First-principles data

We ran EAM (force field) on Pd₁₂WMg₃ [P4/mmm, #123] and found that its elastic constant C44 is 49.71 GPa, its Poisson's ratio (Hill average) is 0.392, its longitudinal speed of sound in a polycrystal is 4.132 km/s, its transverse speed of sound in a polycrystal is 1.739 km/s and its elastic Debye temperature is 232.1 K.